GGA-PBEsol run on triclinic LuSc5Se4S4 (P-1) finished: formation energy = -1.9 eV per atom
r²SCAN run on trigonal Ta3TiPt2Al6 (P3m1) finished: formation energy = -0.7 eV per atom
PET-OMat-S (machine-learned potential) run on cubic Mg8SiGe3 (Pm-3m) finished: formation energy = -0.2 eV per atom
HSE run on tetragonal SrMgAgSn2 (I-4m2) (remark: doubtful: it includes the strain energy of another functional's geometry) finished: formation energy = -0.4 eV per atom
MACE-MPA-0 (machine-learned potential) run on tetragonal Na5CuN2 (I4/mmm) finished: formation energy = 0.1 eV per atom
MACE-MPA-0+D3(BJ) (machine-learned potential) run on tetragonal Na5PO4Te (P4/nmm) finished: formation energy = -2.0 eV per atom
GGA-PBEsol run on orthorhombic V2Al3 (Cmcm) finished: formation energy = -0.1 eV per atom
HSE run on tetragonal MgIn2Po4 (I-42m) finished: formation energy = -0.5 eV per atom
HSE run on tetragonal MoIr3Al2 (P4/mmm) (remark: doubtful: it includes the strain energy of another functional's geometry) finished: formation energy = -0.9 eV per atom
MACE-MPA-0 (machine-learned potential) run on Ti2Pd3Ag (P4/mmm) finished: formation energy = -0.4 eV per atom
GGA-PBEsol run on orthorhombic CaNi2O5 (Cmcm) (remark: not the ground state; doubtful) finished: formation energy = -1.1 eV per atom
SevenNet-l3i5+D3(BJ) (machine-learned potential) run on Ba2TiSnO6 (P4/mmm) finished: formation energy = -2.8 eV per atom
MACE-MPA-0 (machine-learned potential) run on Au2Cu8Ge (C2/m) finished: formation energy = 0.0 eV per atom
LDA run on orthorhombic SrNbO3 (Pnma) (remark: doubtful: it includes the strain energy of another functional's geometry) finished: formation energy = -3.2 eV per atom
optB88-vdW run on hexagonal Mg3Y3CuSi2 (P-62m) (remark: doubtful: it includes the strain energy of another functional's geometry) finished: formation energy = -0.5 eV per atom
LDA run on monoclinic ZrPt2S6 (C2/m), nanosheet, thickness 1 layer (remark: doubtful: it includes the strain energy of another functional's geometry) finished: formation energy = -0.8 eV per atom
HSE run on trigonal TiWN2 (P3m1) (remark: doubtful: it includes the strain energy of another functional's geometry) finished: formation energy = -0.7 eV per atom
r²SCAN run on orthorhombic Ga2GeO5 (Cmcm) finished: formation energy = -2.0 eV per atom
SevenNet-0 (machine-learned potential) run on beta-lithium orthotantalate finished: formation energy = -2.5 eV per atom
r²SCAN+SOC run on trigonal VTaNbC3 (P3m1) finished: formation energy = -0.6 eV per atom
r²SCAN run on monoclinic OsSbS (P2_1/c) (remark: doubtful: two programs disagree under PBEsol) finished: formation energy = -0.4 eV per atom
GGA-PBEsol run on tetragonal CoNi5Ga2 (I4/mmm) finished: formation energy = -0.3 eV per atom
GGA-PBEsol run on KCuHfS3 (Cmcm) finished: formation energy = -1.3 eV per atom
optB88-vdW run on rhombohedral In5Te2Se2S (R3m) (remark: doubtful: it includes the strain energy of another functional's geometry) finished: formation energy = -0.4 eV per atom